Simulation summary

According to LDA, orthorhombic TaRh2B4 in Immm, no. 71 has a DOS within ~0.2 eV of E_F of 0.219 states/eV per atom.

At the PBEsol level, tetragonal NiPtB2 in I-4m2, no. 119 (under 4.5 GPa) shows a DOS within ~0.2 eV of E_F of 0.138 states/eV per atom.

According to LDA, LaRh3Al2 in P6/mmm (on the lattice of LaAg3Al2) (remark: doubtful) has a DOS within ~0.2 eV of E_F of 0.757 states/eV per atom.

According to HSE03, orthorhombic Nb2Ti2CN2 in Imm2, no. 44 (lattice fixed to that of Nb2Mo2CN2) has a DOS within ~0.2 eV of E_F of 0.378 states/eV per atom.

According to r2SCAN+rVV10, cubic Mg2Sc6O in Fm-3m, no. 225 has a DOS within ~0.2 eV of E_F of 0.930 states/eV per atom.

At the WC level, Zr2InN MAX phase (under biaxial strain of +2% in the (11-20) plane) shows a DOS within ~0.2 eV of E_F of 0.426 states/eV per atom.

At the MS0 level, tetragonal HfAlC2 in P4/mmm, no. 123 shows a DOS within ~0.2 eV of E_F of 0.567 states/eV per atom and an average band velocity magnitude at E_F of 4.658 10⁵ m/s.

According to HSE06, tetragonal WRuAl in I4mm, no. 107 has a DOS within ~0.2 eV of E_F of 0.362 states/eV per atom and an average band velocity magnitude at E_F of 5.973 10⁵ m/s.

According to HSE06, cubic MgRh2In in Fm-3m, no. 225 has a DOS within ~0.2 eV of E_F of 0.262 states/eV per atom and an average band velocity magnitude at E_F of 8.850 10⁵ m/s.

According to r2SCAN, tetragonal ZrNb2N in P4/nmm, no. 129 has a DOS within ~0.2 eV of E_F of 0.679 states/eV per atom.

At the MS0 level, tetragonal Sc4IrAg3 in P4/mmm, no. 123 shows a DOS within ~0.2 eV of E_F of 0.662 states/eV per atom.

At the LAK level, rhombohedral LaAg2Zn in R-3m, no. 166 shows a DOS within ~0.2 eV of E_F of 0.733 states/eV per atom and an average band velocity magnitude at E_F of 4.584 10⁵ m/s.

According to AM05, MgAu2Al in Fm-3m has a DOS within ~0.2 eV of E_F of 0.257 states/eV per atom and an average band velocity magnitude at E_F of 13.36 10⁵ m/s.

At the OFR2 level, MoCu3Zn2 in P4/mmm shows a DOS within ~0.2 eV of E_F of 0.447 states/eV per atom.

At the rev-vdW-DF2 level, hexagonal TaSnSe2 in P-6m2, no. 187 (-2.25% [1-100] uniaxial strain) shows a DOS within ~0.2 eV of E_F of 0.424 states/eV per atom, an average band velocity magnitude at E_F of 5.130 10⁵ m/s, an E_strained − E_unstrained of 4.441 meV/atom and an axial stress under uniaxial loading (tensile positive) of -2.691 GPa.

At the AM05 level, monoclinic Ta3W in P2/m, no. 10 shows a DOS within ~0.2 eV of E_F of 1.006 states/eV per atom and an average band velocity magnitude at E_F of 4.867 10⁵ m/s.

According to PBEsol+SOC, tetragonal ScAgO in P4/nmm, no. 129 (lattice fixed to that of LuAgO) has a DOS within ~0.2 eV of E_F of 0.304 states/eV per atom.

At the HSE06 level, La2Si2Te in R-3m (on the lattice of La2Ge2Te) shows a DOS within ~0.2 eV of E_F of 0.290 states/eV per atom.

At the PBEsol level, monoclinic Sr2LuWO6 in C2/m, no. 12 shows a DOS within ~0.2 eV of E_F of 0.332 states/eV per atom.

According to SOGGA, tetragonal HfZn in P4/nmm, no. 129 has a DOS within ~0.2 eV of E_F of 0.666 states/eV per atom and an average band velocity magnitude at E_F of 3.514 10⁵ m/s.

At the PBEsol level, NiAs-type ScTe in P63/mmc shows a DOS within ~0.2 eV of E_F of 0.767 states/eV per atom, an average band velocity magnitude at E_F of 3.446 10⁵ m/s, a free-carrier plasma energy averaged over all directions of 3.219 eV, a free-carrier plasma energy in the ab plane of 2.924 eV, a Drude plasma frequency for light polarized along c of 3.740 eV and an orientation-averaged ρλ product of 17.52 10⁻¹⁶ Ω m².

At the r2SCAN+D3(BJ)-ATM level, cubic RuCuGaAl in F-43m, no. 216 shows a DOS within ~0.2 eV of E_F of 0.410 states/eV per atom and an average band velocity magnitude at E_F of 6.860 10⁵ m/s.

According to HSE06, rhombohedral Ga3B2P3Sb2 in R3m, no. 160 (under biaxial strain of +0.5% in the (0001) plane) has a DOS within ~0.2 eV of E_F of 0.072 states/eV per atom, an E_strained − E_unstrained of 0.591 meV/atom and a mean in-plane stress (negative in compression) of 0.946 GPa.

According to r2SCAN, TiW in Pmm2 (remark: doubtful: the average over energy may be far from the value at the Fermi level itself, and can even change the other way) has a DOS within ~0.2 eV of E_F of 0.722 states/eV per atom.